First-principles data

[LDA] ScAlO3 [R-3]: G_VRH = 105.2 GPa, Young's modulus (Voigt–Reuss–Hill average) = 272.8 GPa, c11 = 387.7 GPa, c12 = 184.9 GPa, c13 = 134.0 GPa; vs experiment: ScAlO3 (perovskite, Pnma): shear modulus 140 GPa (isotropic aggregate)
[MACE-MPA-0+D3(BJ) (machine-learned potential)] In3Al3SbP3As2 [Cm]: G_VRH = 29.47 GPa, Young's modulus (Voigt–Reuss–Hill average) = 77.89 GPa, highest Gamma-point phonon wavenumber of the calculated cell = 420.6 cm⁻¹, In3Al3P4As2–In3Al3Sb4As2 mixing energy (Cm endmembers as reference) = 6.912 meV per atom, Poisson's ratio (Voigt–Reuss–Hill average) = 0.321, calculated Vickers hardness (empirical relation) = 4.450 GPa